First-principles data

| formula | symmetry | method | result |
|---|---|---|---|
| hexagonal Ca₇Pd₃ | P6₃mc | r²SCAN | absorptive part of the interband relative permittivity at 0.5 eV 65; absorptive part of the interband relative permittivity at 0.75 eV 45; absorptive part of the interband relative permittivity at 1 eV 36; absorptive part of the interband relative permittivity at 1.25 eV 26; absorptive part of the interband relative permittivity at 1.5 eV 17; absorptive part of the interband relative permittivity at 2 eV 7.3 |
| Y2Cu3ZnGe4 | P-4m2 | r²SCAN | absorptive part of the interband relative permittivity at 3 eV 16; absorptive part of the interband relative permittivity at 5 eV 8.7 |
| trigonal BaAcPd₂P₂ | P-3m1 | r²SCAN | absorptive part of the interband relative permittivity at 3 eV 7.3; absorptive part of the interband relative permittivity at 5 eV 7.7 |
| orthorhombic Ca₂Pt₂In | Immm | r²SCAN | absorptive part of the interband relative permittivity at 0.5 eV 64; absorptive part of the interband relative permittivity at 0.75 eV 25; absorptive part of the interband relative permittivity at 1 eV 16; absorptive part of the interband relative permittivity at 1.25 eV 10; absorptive part of the interband relative permittivity at 1.5 eV 7.8; absorptive part of the interband relative permittivity at 2 eV 12 |
| TaNbMn2 | P4/mmm | r²SCAN | absorptive part of the interband relative permittivity at 0.5 eV 2.8; absorptive part of the interband relative permittivity at 0.75 eV 2.0; absorptive part of the interband relative permittivity at 1 eV 9.2; absorptive part of the interband relative permittivity at 1.25 eV 22; absorptive part of the interband relative permittivity at 1.5 eV 31; absorptive part of the interband relative permittivity at 2 eV 40 |
| tetragonal Sr₂CuAg₃Sn₄ | P-4m2 | r²SCAN | absorptive part of the interband relative permittivity at 0.5 eV 47; absorptive part of the interband relative permittivity at 0.75 eV 28; absorptive part of the interband relative permittivity at 1 eV 29; absorptive part of the interband relative permittivity at 1.25 eV 17; absorptive part of the interband relative permittivity at 1.5 eV 9.9; absorptive part of the interband relative permittivity at 2 eV 6.8 |
| La2ScZnO | P4/mmm | r²SCAN | absorptive part of the interband relative permittivity at 0.5 eV 43; absorptive part of the interband relative permittivity at 0.75 eV 33; absorptive part of the interband relative permittivity at 1 eV 33; absorptive part of the interband relative permittivity at 1.25 eV 25; absorptive part of the interband relative permittivity at 1.5 eV 20; absorptive part of the interband relative permittivity at 2 eV 24 |
| tetragonal Ca₂NiIr₃As₄ | P-4m2 | r²SCAN | absorptive part of the interband relative permittivity at 3 eV 7.8; absorptive part of the interband relative permittivity at 5 eV 6.8 |
| tetragonal ScCoGa₅ | P4/mmm | r²SCAN | absorptive part of the interband relative permittivity at 3 eV 22; absorptive part of the interband relative permittivity at 5 eV 9.3 |
| orthorhombic Ca₃NiP₄ | Immm | r²SCAN | absorptive part of the interband relative permittivity at 3 eV 7.4; absorptive part of the interband relative permittivity at 5 eV 7.6 |
| orthorhombic LaAuZn | Pnma | r²SCAN | absorptive part of the interband relative permittivity at 0.5 eV 112; absorptive part of the interband relative permittivity at 0.75 eV 79; absorptive part of the interband relative permittivity at 1 eV 46; absorptive part of the interband relative permittivity at 1.25 eV 28; absorptive part of the interband relative permittivity at 1.5 eV 19; absorptive part of the interband relative permittivity at 2 eV 13 |
| tetragonal Sc₂WRu₅Si₂ | P4/mbm | r²SCAN | absorptive part of the interband relative permittivity at 3 eV 27; absorptive part of the interband relative permittivity at 5 eV 13 |
| tetragonal HfPd₂Zn | I4/mmm | r²SCAN | absorptive part of the interband relative permittivity at 0.5 eV 41; absorptive part of the interband relative permittivity at 0.75 eV 34; absorptive part of the interband relative permittivity at 1 eV 29; absorptive part of the interband relative permittivity at 1.25 eV 29; absorptive part of the interband relative permittivity at 1.5 eV 26; absorptive part of the interband relative permittivity at 2 eV 22 |
| orthorhombic Ti₄NbIr₃ | Pmmm | r²SCAN | absorptive part of the interband relative permittivity at 3 eV 18; absorptive part of the interband relative permittivity at 5 eV 13 |
| HfNb2C3 | Immm | r²SCAN | absorptive part of the interband relative permittivity at 3 eV 7.8; absorptive part of the interband relative permittivity at 5 eV 12 |
| orthorhombic Sr₄Pd₃Sn | Pmm2 | r²SCAN | absorptive part of the interband relative permittivity at 3 eV 8.5; absorptive part of the interband relative permittivity at 5 eV 3.5 |
| tetragonal CaMg₄In₂ | P4₂/mnm | r²SCAN | absorptive part of the interband relative permittivity at 3 eV 9.0; absorptive part of the interband relative permittivity at 5 eV 2.8 |
| orthorhombic ZrPd₂Si₂ | Cmc2₁ | r²SCAN | absorptive part of the interband relative permittivity at 3 eV 12; absorptive part of the interband relative permittivity at 5 eV 9.3 |
| monoclinic Ca₂IrGa₂ | C2/m | r²SCAN | absorptive part of the interband relative permittivity at 0.5 eV 67; absorptive part of the interband relative permittivity at 0.75 eV 36; absorptive part of the interband relative permittivity at 1 eV 27; absorptive part of the interband relative permittivity at 1.25 eV 19; absorptive part of the interband relative permittivity at 1.5 eV 18; absorptive part of the interband relative permittivity at 2 eV 15 |
| orthorhombic NbWB₂ | Amm2 | r²SCAN | absorptive part of the interband relative permittivity at 3 eV 15; absorptive part of the interband relative permittivity at 5 eV 15 |
| cubic WCr₄Ir | F-43m | r²SCAN | absorptive part of the interband relative permittivity at 0.5 eV 97; absorptive part of the interband relative permittivity at 0.75 eV 80; absorptive part of the interband relative permittivity at 1 eV 64; absorptive part of the interband relative permittivity at 1.25 eV 57; absorptive part of the interband relative permittivity at 1.5 eV 49; absorptive part of the interband relative permittivity at 2 eV 47 |
| YAgZn3 | Cmcm | r²SCAN | absorptive part of the interband relative permittivity at 0.5 eV 84; absorptive part of the interband relative permittivity at 0.75 eV 54; absorptive part of the interband relative permittivity at 1 eV 42; absorptive part of the interband relative permittivity at 1.25 eV 30; absorptive part of the interband relative permittivity at 1.5 eV 20; absorptive part of the interband relative permittivity at 2 eV 8.3 |
| ScVCo | Imma | r²SCAN | absorptive part of the interband relative permittivity at 0.5 eV 55; absorptive part of the interband relative permittivity at 0.75 eV 54; absorptive part of the interband relative permittivity at 1 eV 43; absorptive part of the interband relative permittivity at 1.25 eV 41; absorptive part of the interband relative permittivity at 1.5 eV 37; absorptive part of the interband relative permittivity at 2 eV 27 |
| tetragonal Mg₅Cu | P4/mmm | r²SCAN | absorptive part of the interband relative permittivity at 3 eV 2.7; absorptive part of the interband relative permittivity at 5 eV 1.0 |
| triclinic Zn₂In₃Ga₄ | P-1 | r²SCAN | absorptive part of the interband relative permittivity at 0.5 eV 118; absorptive part of the interband relative permittivity at 0.75 eV 57; absorptive part of the interband relative permittivity at 1 eV 42; absorptive part of the interband relative permittivity at 1.25 eV 41; absorptive part of the interband relative permittivity at 1.5 eV 43; absorptive part of the interband relative permittivity at 2 eV 36 |
| Sr4GaP4 | P42/nmc | r²SCAN+rVV10 | absorptive part of the interband relative permittivity at 3 eV 5.5; absorptive part of the interband relative permittivity at 5 eV 8.4 |
| orthorhombic Y₂TiPt₂In₃ | Amm2 | r²SCAN | absorptive part of the interband relative permittivity at 0.5 eV 38; absorptive part of the interband relative permittivity at 0.75 eV 40; absorptive part of the interband relative permittivity at 1 eV 45; absorptive part of the interband relative permittivity at 1.25 eV 37; absorptive part of the interband relative permittivity at 1.5 eV 32; absorptive part of the interband relative permittivity at 2 eV 27 |
| monoclinic LaAs₂P | Pm | r²SCAN | absorptive part of the interband relative permittivity at 0.5 eV 14; absorptive part of the interband relative permittivity at 0.75 eV 15; absorptive part of the interband relative permittivity at 1 eV 14; absorptive part of the interband relative permittivity at 1.25 eV 12; absorptive part of the interband relative permittivity at 1.5 eV 9.5; absorptive part of the interband relative permittivity at 2 eV 11 |
| tetragonal Ba₅AgIn₄ | P4/mmm | r²SCAN | absorptive part of the interband relative permittivity at 3 eV 4.7; absorptive part of the interband relative permittivity at 5 eV 3.6 |
| tetragonal MgCuAu₂ | P4/mmm | r²SCAN | absorptive part of the interband relative permittivity at 0.5 eV 108; absorptive part of the interband relative permittivity at 0.75 eV 33; absorptive part of the interband relative permittivity at 1 eV 17; absorptive part of the interband relative permittivity at 1.25 eV 13; absorptive part of the interband relative permittivity at 1.5 eV 11; absorptive part of the interband relative permittivity at 2 eV 8.6 |
| tetragonal Sr₂InAl | P4/mmm | r²SCAN | absorptive part of the interband relative permittivity at 3 eV 5.1; absorptive part of the interband relative permittivity at 5 eV 5.1 |
| tetragonal V₂RhAl₂ | I4/mmm | r²SCAN | absorptive part of the interband relative permittivity at 3 eV 15; absorptive part of the interband relative permittivity at 5 eV 9.2 |